Simulation summary

PBEsol run on NaAuHPS4 (space group P1, No. 1) finished: static permittivity = 9.5